## LaMgPd2Zn [I-4m2]
PBEsol results
compression modulus: 87 GPa